ωB97X-D3(BJ) run on exchange reaction Zr(CH₃)F₃(g) + Al(CH₃)₃(g) → Zr(CH₃)₂F₂(g) + Al(CH₃)₂F(g) finished: Zr-C distance (new bond in the first product) = 2.21 Å, Zr-C Mayer bond order (new bond in the first product) = 1.01, Hirshfeld charge on the Zr in the first product = 0.88 e, Al-F distance (new bond in the second product) = 1.67 Å, Al-F Mayer bond order (new bond in the second product) = 1.06, Hirshfeld charge on the Al in the second product = 0.65 e